{"formula": "monoclinic Fe8P2Sb5As", "sg": "Cm, monoclinic", "xc": "HSE06 hybrid DFT", "N(E) within ~0.4 eV of E_F [states/eV per atom]": 0.312, "spin polarization near the Fermi level [%]": 8.60, "max. atomic spin moment m_s [μB]": 2.471}